Crystal  Symmetry  Case  experimental value  Functional  Remark  Result
BiSbS3  C2/m  -  -  HSE06+D3(BJ)  doubtful: it includes the strain energy of another functional's geometry  energy of formation -0.36 eV/atom
Mg3Se2Te  Cc  Sb(Te), 1 in 8  -  optB88-vdW  -  net spin moment of the cell 1.001 μB; largest spin moment on one atom 0.247 μB
tantalum aluminum boride TaAlB  Cmcm  (001) surface plane, 7.7 Å film  -  HSE06  -  density of states within about 0.2 eV of the Fermi level 0.247 states/eV per atom
intermetallic Nb3In(110) surface  P4/mmm  7.2 Å film  -  HSE12s  doubtful: it includes the strain energy of another functional's geometry  surface energy 2.06 J/m2
intermetallic MoZn3(111) surface  Pm-3m  11.0 Å film  -  HSE06  -  work function 4.53 eV
Ti6SnGePt  P-6  -  -  HSE06  -  energy of formation -0.58 eV/atom
WN (tungsten mononitride)  Pm-3m  -  -  r2SCAN  -  density of states within about 0.2 eV of the Fermi level 0.257 states/eV per atom
Y2Sc3AlN6  C2  neutral Al vacancy, 48-atom cell  -  r2SCAN  doubtful: the moment doesn't fit the electron count, so bands are partly filled on this k-mesh  net spin moment of the cell 1.262 μB; largest spin moment on one atom 0.337 μB
SiSTe  P-1  Pb(Si), 1 in 12  -  DD-PBE0  -  calculated widest gap near the Fermi level 1.841 eV; calculated gap between filled and empty levels 1.841 eV
TlCl (thallium chloride)  Fm-3m  (001) surface plane, 19.0 Å film  -  MACE-MPA-0 (machine-learned potential)  -  surface energy 0.09 J/m2
RuPdZnGa  F-43m  (110) surface, 8.5 Å film  -  HSE06  -  calculated band gap 0.00 eV
C14 Zn2Ti  P6_3/mmc  Ni(Zn) (12-fold site), 1 in 24  -  r2SCAN  -  density of states within about 0.4 eV of the Fermi level 0.469 states/eV per atom; spin polarisation near the Fermi level -1.24 %; net spin moment of the cell 16.75 μB; largest spin moment on one atom 1.243 μB
Tl2HSBr  -  slab model of the (100) surface, about 12 Å thick (on the ordered crystal's own axes)  -  HSE06  -  calculated smallest direct gap 2.829 eV
intermetallic Pt3NiCuAl7  Amm2  -  -  r2SCAN+rVV10  -  density of states within about 0.4 eV of the Fermi level 0.349 states/eV per atom
Al2Cu2AuAgMn2  P-4m2  -  -  PBEsol  doubtful  density of states within about 0.4 eV of the Fermi level 0.353 states/eV per atom; spin polarisation near the Fermi level -20.33 %
titanium molybdenum tantalum carbide TiMoTaC3  C2/m  (010) surface plane, 9.3 Å film  -  MS-PBEl  -  work function 3.91 eV
magnesium tin telluride MgSn4Te5  C2/m  neutral V(Te) (site 1 of 3), 30-atom cell, from the pure elements  -  LDA  -  defect formation energy 2.17 eV
copper hafnium selenide Cu2HfSe3  P2_1/m  -  -  LDA  -  mean electron mass 0.41 m_e
intermetallic Ca2Ir3ZnGa4  P-4m2  Cd(Ga) (site 2 of 3), 1 in 16  -  r2SCAN  -  density of states within about 0.4 eV of the Fermi level 0.426 states/eV per atom
intermetallic PtNi2  C2/m  -  -  HSE06  -  density of states within about 0.2 eV of the Fermi level 0.360 states/eV per atom; spin polarisation near the Fermi level -48.98 %; largest spin moment on one atom 1.230 μB
monoclinic hafnium oxide(110) surface  -  7.2 Å film  HfO2 (phase not stated): electron affinity 2.7 eV  PBEsol  -  electron affinity 2.09 eV
Pb3S2Se(010) surface  P2_1/m  4.2 Å film  -  PBEsol  -  electron affinity 3.18 eV
CdPb5S3Se3  Pmm2  neutral Li(i), 24-atom cell  -  vdW-DF3-opt2  -  calculated widest gap near the Fermi level 0.251 eV; calculated gap between filled and empty levels 0.000 eV
intermetallic WPd2  I4/mmm  Mo(W), 20% Mo  -  LDA  -  density of states within about 0.4 eV of the Fermi level 0.729 states/eV per atom